We ran BEEF-vdW on YSn₃N₄ (No. 194) and found that its E_f is 0.0 eV per atom.
When CoNi₃ (No. 129) is calculated with DFT (PBEsol), the E_f is 0.0 eV per atom.
When TiMoSeTe₃ (No. 187) is calculated with rev-vdW-DF2, the E_f is -0.5 eV per atom.
We ran r2SCAN+rVV10 on SnSc₂Se₄ (No. 166) and found that its E_f is -1.5 eV per atom.
We ran r2SCAN meta-GGA on PtNiCu₃Al₅ (No. 99) and found that its E_f is -0.5 eV per atom.
We ran DFT (PBEsol) on GaAlBP₃ (No. 8) and found that its E_f is -0.3 eV per atom.
We ran DFT (PBEsol) on MoTiSn₂Se₈ (No. 12) and found that its E_f is -0.5 eV per atom.
When Ta2MoMn (Fm-3m) is calculated with r2SCAN meta-GGA, the E_f is -0.1 eV per atom.